DFT-r2SCAN gives BaY2MgO5 (Immm) a band-gap shift per unit pressure of -3.5 meV/GPa, a calculated dE_g/d ln V of 0.48 eV, a calculated dE_g^dir/d ln V of 0.55 eV and a B of 137 GPa.
r2SCAN+rVV10 gives (NH₄)₂CuCl₄·2H₂O (P4₂/mnm) a band-gap shift per unit pressure of -89.9 meV/GPa, a calculated dE_g/d ln V of 2.35 eV, a calculated dE_g^dir/d ln V of 2.42 eV, a logarithmic volume derivative of the magnetic moment of 0.06 and a B of 26.2 GPa.